{"formula": "Pd₂HfO₆", "sg": "Pnnm", "xc": "DFT (r2SCAN)", "average volume per atom [Å3/atom]": 11.3}